First-principles data

Formula  Symmetry  System  experiment  Functional  Calculated band gap [eV]
Sr₃As₂ (strontium arsenide)  Immm, orthorhombic  (010) slab, 11.9 Å thick film  -  sX-LDA  0.5
Y₅N  R3̄m, rhombohedral  -  -  PBEsol  0.0
SnAg₂  -  film, in (100) orientation,, approximately 7 Å thick, with In on the outermost Sn sites  -  HISS  0.0
ordered LaPtSb₀.₅P₀.₅  P3m1, trigonal  -  -  SOGGA  0.0
Sn₃HfS₈  Cm, monoclinic  -  -  HSE06+D3(BJ)  2.0
SnGe₈C  R3m, rhombohedral  (112̄0) slab, 3.9 Å thick film  -  SOGGA  0.0
AgPdCaBa  C2, monoclinic  -  -  HISS  0.0
SnAu₅  R32, rhombohedral  (101̄0) slab, 5.9 Å thick film  bulk SnAu5 (R32): band gap = 0 eV (a metal, no gap)  r2SCAN  0.0
Sn₃Pd₈  C2/m, monoclinic  -  -  HSE06  0.0
SbSeCl  P3m1, trigonal  -  -  evGW0@r²SCAN  1.6
Ti3Rh6Fe2Co  C2/m  -  -  PBEsol+DMFT  0.0
Co₅Ir₄  I4/mmm, tetragonal  -  -  HSE06  0.0
Zn₂MgSr  R3̄m, rhombohedral  (112̄0) slab, 6.9 Å thick film  -  HSE06  0.0
ZnHg₂Te₃  I4̄m2, tetragonal  (100) slab, 4.5 Å thick film  -  r²SCAN+D3(BJ)  1.7
LaRhBN  P4/nmm  -  -  r2SCAN  0.0
VNbTa₂N₄  P6̄m2, hexagonal  (112̄0) slab, 7.2 Å thick film  -  PBEsol  0.0